crystal & space group & case & method & remark & result \\
\hline
B1 Ca1 Ni4 & P6/mmm & geometry optimized at the r²SCAN level & r²SCAN & - & ρ₀λ product along a (constant mean free path approximation) 17.2 ×10⁻¹⁶ Ω m²; product of bulk resistivity and electron mean free path for current along c, with constant mean free path 17.0 ×10⁻¹⁶ Ω m²; ρλ (constant λ, from direction-averaged σ) 17.1 ×10⁻¹⁶ Ω m² \\
Ge2 Hf3 & P4/mbm & geometry optimized at the r²SCAN level & LAK & - & ρ₀λ product along a (constant mean free path approximation) 18.5 ×10⁻¹⁶ Ω m²; product of bulk resistivity and electron mean free path for current along c, with constant mean free path 13.4 ×10⁻¹⁶ Ω m²; ρλ (constant λ, from direction-averaged σ) 16.4 ×10⁻¹⁶ Ω m² \\
La2 Rh1 Si3 & P6/mmm & geometry optimized at the r²SCAN level & GGA-PBEsol & - & ρ₀λ product along a (constant mean free path approximation) 33.4 ×10⁻¹⁶ Ω m²; product of bulk resistivity and electron mean free path for current along c, with constant mean free path 25.1 ×10⁻¹⁶ Ω m²; ρλ (constant λ, from direction-averaged σ) 30.1 ×10⁻¹⁶ Ω m² \\
CsHg2 & Imma & r2SCAN structure, axes a < b < c & GGA-PBEsol & - & ρ₀λ product along a (constant mean free path approximation) 22.6 ×10⁻¹⁶ Ω m²; ρ₀λ product along b (constant mean free path approximation) 30.7 ×10⁻¹⁶ Ω m²; product of bulk resistivity and electron mean free path for current along c, with constant mean free path 33.5 ×10⁻¹⁶ Ω m²; ρλ (constant λ, from direction-averaged σ) 28.2 ×10⁻¹⁶ Ω m² \\
inverse perovskite Sc$_3$InC & - & geometry optimized at the r²SCAN level & r²SCAN + spin-orbit coupling & its Fermi surface is small, so slight doping could change this greatly & ρ₀ × λ, isotropic constant electron mean free path 239 ×10⁻¹⁶ Ω m² \\
Ca4 In2 N1 & I4$_1$/amd & geometry optimized at the r²SCAN level & GGA-PBEsol & - & ρ₀λ product along a (constant mean free path approximation) 25.5 ×10⁻¹⁶ Ω m²; product of bulk resistivity and electron mean free path for current along c, with constant mean free path 134 ×10⁻¹⁶ Ω m²; ρλ (constant λ, from direction-averaged σ) 34.9 ×10⁻¹⁶ Ω m² \\
Au2 Ga2 Sr1 & P4/nmm & geometry optimized at the r²SCAN level & r²SCAN + spin-orbit coupling & - & ρ₀λ product along a (constant mean free path approximation) 11.2 ×10⁻¹⁶ Ω m²; product of bulk resistivity and electron mean free path for current along c, with constant mean free path 38.8 ×10⁻¹⁶ Ω m²; ρλ (constant λ, from direction-averaged σ) 14.7 ×10⁻¹⁶ Ω m² \\
Mo2 Ni6 P3 & Pmmn & r2SCAN-optimized geometry with lattice parameters a < c < b & GGA-PBEsol & - & ρ₀λ product along a (constant mean free path approximation) 16.5 ×10⁻¹⁶ Ω m²; ρ₀λ product along b (constant mean free path approximation) 28.7 ×10⁻¹⁶ Ω m²; product of bulk resistivity and electron mean free path for current along c, with constant mean free path 23.2 ×10⁻¹⁶ Ω m²; ρλ (constant λ, from direction-averaged σ) 21.6 ×10⁻¹⁶ Ω m² \\